r²SCAN predicts that an ordered alloy with Al on 1 of 8 Ti sites in TiN [Fm-3m] (neutral Ti7AlN8 cell of symmetry Fm-3m, in tension along [100], other stresses relaxed) has a distance between the Al-N neighbours that the load stretches most (at 0% tensile strain) of 2.040 Å, a distance between the Al-N neighbours that the load stretches most (at 1% tensile strain) of 2.063 Å, a distance between the Al-N neighbours that the load stretches most (at 2.5% tensile strain) of 2.100 Å, a distance between the Al-N neighbours that the load stretches most (at 5% tensile strain) of 2.164 Å, a distance between the Al-N neighbours that the load stretches most (at 7.5% tensile strain) of 2.229 Å and a distance between the Al-N neighbours that the load stretches most (at 10% tensile strain) of 2.298 Å.